{"formula": "ZrSnS4", "sg": "P3m1", "case": "Al substituting for Sn, 1 in 4", "xc": "r2SCAN+D3(BJ)", "unit-cell parameter a [angstrom]": 3.645, "length of lattice vector c [angstrom]": 11.53, "mean dopant-site bond length (CN = 6) [angstrom]": 2.456, "relative change in mean atomic volume [%]": -3.717}